[transition-state theory on optB88-vdW//r2SCAN+rVV10] a-HfO2 with an OH site density of 6.7 sites/nm², reaction [C2H3O2]* + Hf(MeCp)2Me2 → Me* + [C2H3O2]Hf(MeCp)2Me* (Hf(MeCp)2Me2 = dimethylbis(methylcyclopentadienyl)hafnium) at a full inhibitor layer of acetic acid (bound by AcOH + OH* → C2H3O2* + H2O; 6.7 per nm²), 1.19 nm² cell, gas at 10 Pa (remark: not checked against measurements; from a constrained structure, not a true saddle; one patch of a glass that a learned potential made; other bonds change too; the product can fall back, so it assumes a further step that takes 1 s; with estimated vibrations): base-10 logarithm of the per-site net rate in s⁻¹ at 150 °C, assuming no competing reactions = -24.4, base-10 logarithm of the per-site net rate in s⁻¹ at 250 °C, assuming no competing reactions = -22.8, base-10 logarithm of the per-site net rate in s⁻¹ at 350 °C, assuming no competing reactions = -21.8
[HSE06 on r2SCAN geometries] amorphous InGaZnO4 of low density (4.75 g/cm³), O atom (neighbours Zn at 1.83 Å (which has 3 O), In at 2.16 Å (5 O), In at 2.21 Å (5 O); 3.89 Å from the defect) at an O vacancy (charge +1; the missing O was bonded to 3 In and 1 Ga; nearest metals In at 2.3 Å, Ga at 2.3 Å, In at 2.4 Å, In at 2.5 Å and In at 3.6 Å) (remark: a learned potential made the glass; this form is never the stable one in HSE06): integrated s spin density within the atom's PAW sphere = 0.004 electrons, l = 1 projected spin population in the atom's PAW augmentation sphere = 0.070 electrons
[LAK + defect scattering theory] Si2Ti (Fddd, orthorhombic), silicon-site fluorine (FSi), with a the shortest axis and c the longest (remark: not checked against measurements): Tr(Δρ0)/(3c) (c → 0) = 27.0 μΩ cm per at.%
[PBE0-D3(BJ)] gas-phase reaction SeCl(SH) → SeCl + SH (remark: not checked against measurements): bond-breaking enthalpy at 298 K = 242.1 kJ/mol, ΔS of reaction at T = 298 K and p = 1 bar = 129 J/(mol K)
[DFT (PBEsol)] Rh (Fm-3m), Si on Rh's site at the 1/2⟨110⟩ 60° dislocation, Burgers vector 1/2⟨110⟩, line along ⟨110⟩, glide plane (111), one defect per 8.0 Å of line: nearest-neighbor distance of Si at the dislocation core = 2.45 angstrom, Löwdin atomic charge of Si at the dislocation core = -0.20 e, separation between the most favourable binding site and the centre of the dislocation core = 3.0 angstrom, excess Voronoi cell volume at its preferred segregation site in the solute-free core = -2.5 %
[r2SCAN+rVV10 on rescaled rev-vdW-DF2 geometries] Pt in place of one Rh atom 0.2 Å below the Al/Rh-terminated RhAl(110) surface (remark: the same calculation in rev-vdW-DF2 missed its lab check on pure metals): substitution energy E_sub (Pt on the Rh site, elemental solid reference states) = -0.51 eV, segregation energy ΔE_seg referenced to a like site 4.3 Å beneath the surface (negative values favour this site) = -0.82 eV
[r2SCAN-D4/SMD//B3LYP-D4] F⁻-assisted Si–Ge bond oxidation by H2O2 in water for the Si(GeH3)(OH)2-GeH3 cluster model of SiGe, 3 further explicit waters, etchant at 1 mol/L, its parts already together, multistep oxidation (remark: this method missed its lab check; ωB97M-V's barriers for Ge and SiGe are far above those from measured etch rates): ΔG‡ at 25 °C (maximum rise in G from the reactants or any prior minimum) = 32.3 kJ/mol, log10 of the per-bond transition state theory rate in s⁻¹ at 25 °C with 1 M preformed etchant complex = 7.1
[HSE06+rVV10 on r2SCAN+rVV10 geometries] one Ru atom on free-standing monolayer h-BN with a single B vacancy, at 2% biaxial tension (remark: not checked against measurements; leaving the opening costs more): penetration barrier through the sheet from the landing site = 1.66 eV
[r2SCAN meta-GGA] In-Zn-O in the amorphous phase (In:Zn at. ratio 1:1), O atom (bonded to 3 In and 1 Zn; 2.04 Å from the defect) at interstitial H (charge -1; as a hydroxyl; nearest metals In at 2.6 Å, In at 2.6 Å, Zn at 2.7 Å, In at 2.7 Å and Zn at 2.7 Å) (remark: such values missed their lab check; a learned potential made the glass; the structure isn't a minimum in HSE06; it may ionize in a larger cell; metals trap two of the electrons, and in HSE06 such forms are almost never as stable as charge +1; includes a lasting rearrangement of the glass): ¹⁷O quadrupolar coupling constant C_Q = 4.41 MHz, EFG tensor asymmetry = 0.60
[B2GP-PLYP-D3(BJ)//ωB97X-D3(BJ)] gas-phase dissociation MoCl3(NMe2) → MoCl3 + NMe2 (remark: not checked against measurements): bond dissociation energy at 0 K = 3.08 eV
[r2SCAN ΔSCF] 4H-CSi, carbon-site chlorine (ClC), 4H polytype, charge +3, on the C site with 4 Si at 1.89 Å, atom: Si with 3 C at 1.82 Å and 1 Cl at 2.38 Å, 2.4 Å from the defect (remark: such values missed their lab check; the frozen core may make Si's shifts 10 to 20% too large): Si 2p core-level shift relative to the same site in the perfect crystal = 2.10 eV, Si 2p core-level binding energy shift relative to the average over Si sites in the perfect crystal = 2.08 eV, initial-state contribution to the Si 2p core-level shift relative to the same site in the perfect crystal = 2.07 eV, ΔEB(Si 2p) due to final-state effects (vs. the same site in the pristine host) = 0.03 eV
[scalar-relativistic r2SCAN] an isolated pair of neutral I and Hf atoms, lowest electronic state found: HOMO energy at 0.9 Å = -3.95 eV, HOMO energy at 1 Å = -4.08 eV, HOMO energy at 1.1 Å = -3.84 eV, HOMO energy at 1.2 Å = -4.22 eV, HOMO energy at 1.3 Å = -3.46 eV, HOMO energy at 1.4 Å = -3.73 eV
[r2SCAN+rVV10] clean Cu(111), surface Cu atom (bonded to 9 Cu, and to Br and Ti of the adsorbate; 0.1 Å above the adsorbate-free surface's top heavy atom; one of 2 alike) beside intact adsorbed TiBr4, coverage 1.14 per nm²: d_min(Cu–Cu) = 2.52 angstrom, d_max(Cu–Cu) = 2.61 angstrom, d(Cu–Br_ads) = 2.53 angstrom, d(Cu–Ti_ads) = 3.19 angstrom
[r2SCAN+rVV10] Ge(100)-2×1 with the dangling bond of every dimer atom saturated by one H, etch step (*Ge)2(*GeH)GeH + HF(g) + HF(g) → (*Ge)2(*GeH)GeF + HF(g) + H2(g) (HF replacing H, with a second HF as the proton's relay), 1.28 nm² cell (remark: its k-points omit Γ, so the gap may be too wide): HOMO level of the slab before the etch step (E_vac = 0) = -4.92 eV, slab LUMO energy vs. vacuum before the reaction step = -3.54 eV, vacuum-aligned highest occupied level of the product slab, free of gaseous products = -5.22 eV
[RPA@PBEsol//r2SCAN+rVV10] EtSH adsorbed on β-Si3N4(0001) with 6.0 NH2 and 6.0 NH per nm², coverage 0.67 per nm², intact (remark: not checked against measurements): adsorption energy (negative if bound) = -0.30 eV
[ωB97X-D3(BJ)] transition state of the gas-phase oxidative addition MoCp2 + H2 → MoH2Cp2, triplet path: unsigned imaginary frequency νi = 359 cm^-1, net Hirshfeld charge on the first reactant moiety = 0.09 e, spin density summed over the first reactant's atoms = 1.96
[harmonic transition-state theory on optB88-vdW//rev-vdW-DF2] the reaction MoO2(NH2)Cl* → MoO2(HCl)(NH)* on Mo/N-terminated β-Mo2N(001) (remark: the same calculation in rev-vdW-DF2 missed its lab check on barriers; the program warned about an electronic state; probably too high; no saddle, and the path may rise further): log10 k_fwd (s⁻¹) at 200 °C = -12.5, log10 k_fwd (s⁻¹) at 300 °C = -7.7, log10 k_fwd (s⁻¹) at 400 °C = -4.3, log10 kr (s⁻¹) for the reverse reaction at 300 °C = 12.9
[DFT (PBEsol)] fcc Al Σ33(118)/[1-10] symmetric tilt boundary (remark: the same calculation in r2SCAN missed its lab check): GB energy = 0.526 J/m²
[RPBE//rev-vdW-DF2] transfer of one H atom from adsorbed cyclo[CH2CH2CH2CHCH] to the surface, giving cyclo[CH2CH2CHCHCH]*, on the silicon-terminated (110) facet of Mo5Si3 (remark: not checked against measurements): ΔEr (each adsorbed species calculated separately) = 0.53 eV
[scalar-relativistic r2SCAN] an isolated pair of neutral Ar and Br atoms, lowest electronic state found: HOMO energy at 3 Å = -7.57 eV
[CCSD(T)//ωB97X-D3(BJ)] the gas-phase ion-pair formation e⁻ + AlH2F → AlHF⁺ + H⁻ + e⁻ (remark: not checked against measurements): thermodynamic threshold (T = 0 K) = 10.59 eV
[rev-vdW-DF2] the reaction Al(C2H5)I2* → AlI2* + C2H5* on Al-terminated γ-TiAl(110) (remark: this method missed its lab check; the saddle has no imaginary mode on a rigid slab): activation energy from the adsorbed reactant = 0.24 eV, ETS relative to the gas-phase reactant = -1.73 eV
[r2SCAN+rVV10] (NH2 + H)/Si(100)-(2×1) (one pair on each dimer, every NH2 on the same side of the row), etch step (*Si)2(*SiH)Si(NH2) + HBr(g) → (*Si)(*SiH)SiBr(NH2) + *SiH (HBr breaking the Si-Si back bond), 1.18 nm² cell (remark: its k-points omit Γ, so the gap may be too wide): calculated energy gap Eg of the thin slab with its surface states prior to the reaction = 1.52 eV
[r2SCAN meta-GGA] C segregant at the N-terminated Mo(110)/WC-type TaN(0001) coincidence interface, one solute atom per 1.05 nm², matched at 15:14 surface cells, rotated by 0.4°, TaN strained by 1.4% and -0.7% (remark: not checked against measurements; an idealized interface, with no sites tried inside the TaN; the fracture surfaces are metastable): free-surface segregation energy from an interstitial site in bulk Mo (negative if bound), solute on the Mo fracture surface = -1.99 eV
[rev-vdW-DF2] H adatom on Ir(111) already carrying 3.9 CH3C species/nm², 1.03 nm² cell: d(H_ads–Ir_surf), shortest = 1.60 angstrom
[RPBE + Boltzmann transport] BNi (Cmcm, orthorhombic) (remark: the same calculation in r2SCAN missed its lab check): ρa(373 K), phonon-limited = 18.2 μΩ·cm, ρph along the b axis at 373 K = 14.4 μΩ·cm, ρph along the c axis at 373 K = 12.8 μΩ·cm, average electrical resistivity over crystal directions at 373 K, phonon scattering only = 14.8 μΩ·cm
[rev-vdW-DF2] the reaction CH2N* → CH2* + N* on Al-terminated θ-CuAl2(001) (remark: not checked against measurements): ΔEr (each adsorbed species calculated separately) = -0.92 eV
[optB88-vdW//r2SCAN+rVV10] amorphous WO3 with 4.1 OH per nm² (a model of tungsten's native oxide), reaction O-H* + Mo(C6H6)2 → O-Mo(C6H6)(C6H6·H)*, 1.46 nm² cell (remark: r2SCAN+rVV10 missed its lab check on barriers; a lower path may exist; a spin crossing wasn't calculated; a structure isn't fully relaxed; one patch of a glass that a learned potential made; the path was followed in a higher electronic state): transition-state energy relative to the separated reactants = -0.45 eV
[optB88-vdW//rev-vdW-DF2] splitting of chemisorbed SiIOCH3 into adsorbed SiOCH3 and an iodine adatom on Si-terminated NbSi2(10-12) (remark: not checked against measurements; the surface itself rearranges): ΔEr (each adsorbed species calculated separately) = -0.73 eV
[PBEsol ΔSCF on r2SCAN geometries] C (Fd-3m, cubic), vacancy adjacent to a substitutional oxygen dopant (VC–OC), charge +2, atom: C with 3 C at 1.52 to 1.53 Å and 1 O at 1.56 Å, 1.6 Å from the defect (remark: such values missed their lab check): EB(C 1s) − EB(C 1s, perfect crystal) = 3.14 eV
[HSE06 on r2SCAN geometries] amorphous In-Ga-Zn-O (In:Ga:Zn = 4:2:3), Zn atom (bonded to 4 O; 3.79 Å from the defect) at interstitial H (charge +1; as a hydroxyl; nearest metals Zn at 2.4 Å, Zn at 2.5 Å, Zn at 2.6 Å, In at 2.8 Å and In at 3.6 Å) (remark: such values missed their lab check; a learned potential made the glass; includes a lasting rearrangement of the glass): ⁶⁷Zn quadrupolar coupling constant C_Q = 20.4 MHz
[scalar-relativistic Hartree-Fock] an isolated pair of neutral Cd and Cs atoms, lowest electronic state found, relative to the separate atoms (remark: not checked against measurements): interatomic potential energy U(r) at r = 0.35 Å = 9566.8 eV, interatomic potential energy U(r) at r = 0.4 Å = 6688.3 eV, interatomic potential energy U(r) at r = 0.45 Å = 4848.9 eV, interatomic potential energy U(r) at r = 0.5 Å = 3592.3 eV, interatomic potential energy U(r) at r = 0.6 Å = 2032.2 eV, interatomic potential energy U(r) at r = 0.7 Å = 1197.0 eV